Simulation summary

At the r2SCAN ΔSCF on r2SCAN+rVV10 geometries level, a surface N atom (bonded to 3 H and Si; donating 2 H bonds to N, donating an H bond to O; level with the adsorbate-free surface's top heavy atom) beside reacted acetylacetone (enol) (split into C5H7O2 (with no bond to the surface) and H (on N)) on NH2- and NH-covered beta-phase Si3N4(10-10) (4.5 and 4.5 per nm², respectively) (coverage = 0.76/nm2) (remark: its lab check passed, but had no case like this; other products may be lower) shows a N 1s BE (vs. E_vac of the adsorbate-free surface, one-point calibration to experiment) of 404.24 eV, a N 1s CLS relative to the substrate component of 2.89 eV, an initial-state part of BE(N 1s) − BE(substrate N 1s) of 1.93 eV and a screening component of the substrate-referenced nitrogen 1s binding-energy shift of 0.96 eV.